Within r2SCAN+rVV10, Zn and Sn co-doped wurtzite GaN (4.17% and 4.17% of cation sites, respectively) (stress-free, one quasi-random Ga44Zn2Sn2N48 cell, uniform polarization reversal through the layered hexagonal structure) (remark: this method missed its lab check; real films switch at far lower fields) is found to have an intrinsic Ec from the steepest slope of the path (forward) of 38.3 MV/cm and a theoretical intrinsic coercivity from the steepest slope of the polarization-reversal path, backward of 38.2 MV/cm.
Within PW6B95-D3(BJ)//ωB97X-D3(BJ), the gas-phase reaction Ru(acac)2(CO) + SiH3OH → RuH(OSiH3)(acac)2(CO) (second reactant: a molecular model of a lone silanol, in its smallest model; surface modeled: silica; acac: acetylacetonate) (remark: not checked against measurements) is found to have an enthalpy barrier at 298 K with respect to the free reactants on the singlet potential energy surface of 121.4 kJ/mol.
Within r2SCAN-D4/SMD//B3LYP-D4, the oxidation by aqueous H2O2 of the Si–Si bond in silicon modeled as a Si(SiH3)(OH)2–SiH3 cluster (no further explicit waters, etchant at 1 mol/L, one-step oxidation) (remark: this method missed its lab check; the change with temperature is unreliable) is found to have a log10 of the reaction rate per bond in 1/s from the Eyring equation at 80 °C with 1 M etchant of 1.4.
Within rev-vdW-DF2, the reaction Ni(tmeda)Cl2* → Ni(CH3N(CH2)CH2CH2N(CH3)CH3)Cl2* + H* on Ni/Si-terminated NiSi(111) precovered with 5.2 Cl per nm² (1.54 nm² cell, tmeda: tetramethylethylenediamine) (remark: the layer rearranges into a higher form than its reference, and a lower one may exist; the search may have missed a lower arrangement of the layer) is found to have a carbon-hydrogen distance in the activated complex (bond being broken) of 1.76 Å, a ν_imag of the transition state (magnitude, slab frozen) of 909 cm⁻¹, a net Bader charge of the adsorbate at the transition state of -0.45 e and a zero-point energy correction to the forward activation energy of -0.15 eV.
Within r2SCAN+rVV10, the reaction O-H* + InMe2(dmp) → O-InMe(dmp)* + CH4 (first ligand exchange; dmp = 3-dimethylaminopropyl) on amorphous InGaZnO4 with a surface OH density of 6.9 nm⁻² (1.16 nm² cell) (remark: one patch of a glass that a learned potential made) is found to have a zero-point vibrational energy (ZPVE) correction to the barrier from the adsorbed state of -0.11 eV, a ZPE correction to the TS energy (relative to separated reactants) of -0.09 eV and a zero-point contribution to the reaction energy, with reactants and products each at infinite separation of -0.01 eV.
V (Im-3m, cubic) (in tension along [111], other stresses relaxed) was studied in DFT (r2SCAN), where its length of the most stretched V–V bond at 20% tensile strain equals 3.099 Å, its length of the most stretched V–V bond at 22.5% tensile strain equals 3.164 Å and its length of the most stretched V–V bond at 25% tensile strain equals 3.229 Å.
Within harmonic transition-state theory on rev-vdW-DF2, the reaction CoCp(CO)2* → CoCp(CO)* + CO* on Si-terminated CoSi2(111) precovered with 2.7 N(CH3)2 per nm² (1.49 nm² cell) (remark: this method missed its lab check on clean surfaces' barriers; may be too fast, as any rise to the separated fragments isn't counted) is found to have a lg(k_fwd/s⁻¹) at 200 °C of 8.1, a lg(k_fwd/s⁻¹) at 300 °C of 9.0, a lg(k_fwd/s⁻¹) at 400 °C of 9.6 and a common logarithm of the reaction probability per surface collision from the gas phase at 300 °C, layer blocking not included of -0.1.
Within PBEsol on HSE06 geometries, the V_O-N_O associate in B1 MgO (charge 0, spin 1/2, about C2v symmetry, nucleus: Mg with 1 N at 2.04 Å and 4 O at 2.04 to 2.13 Å, 3.14 Å from the atom with the most spin, mean of 2 alike) is found to have a ²⁵Mg nuclear quadrupole coupling constant of -11.6 MHz and a Voronoi spin population of the atom of 0.091 electrons.
Within PBEsol ΔSCF on r2SCAN+rVV10 geometries, a surface Ru atom (bonded to 9 Ru, and to O of the adsorbate; 1.2 Å below the adsorbate-free surface's top heavy atom) beside the adsorbed product of the step MeOH → OMe* + H* (MeOH dissociates at a bond to H) on Ru(0001) surface with a 1/4 ML p(2×2) oxygen adlayer in hcp hollow sites (coverage 0.99 per nm²) (remark: the product may have lower forms) is found to have a Ru 3d5/2 BE (vs. EF, one-point calibration to experiment) of 279.72 eV and a Ru 3d5/2 binding energy shift relative to the substrate peak of -0.27 eV.
Within r2SCAN+rVV10 on rev-vdW-DF2 geometries, an ordered monolayer of the thiol C12H10S (R-SH → RS* + H*, R = biphenyl-4-yl, H* on a surface anion) on bare rutile SnO2(110) (remark: not checked against measurements; sensitive to the slab's thickness; a small difference, which magnifies errors) is found to have an incremental reaction energy per added molecule (2.33 → 3.11 nm⁻², negative if exothermic) of -1.8 eV and an incremental reaction energy per added molecule (3.11 → 4.66 nm⁻², negative if exothermic) of -1.1 eV.
Within hybrid DFT (HSE06), S_O in wurtzite ZnO (P6_3mc, hexagonal) (in its lowest form at each charge) (remark: not checked against measurements) is found to have a V_rel (q = 0) of 12.3 Å^3, a strain derivative of the formation energy in charge state 0 under tensile biaxial strain in the (001) plane of -111 meV/% and a ∂E_form/∂ε for [100] uniaxial loading with free lateral relaxation, tensile strain positive, charge 0 of -31 meV/%.
Within rev-vdW-DF2, H2 on EtCp-precovered Mo(110) (2.3 EtCp/nm²) (1.75 nm² cell) (remark: an adsorbed state may be short-lived; it may split as it lands) is found to have a net Bader charge of the adsorbate of -0.19 e, a ΔWF on adsorption of -0.01 eV and a wavenumber of the stiffest harmonic adsorbate mode of 2333 cm⁻¹.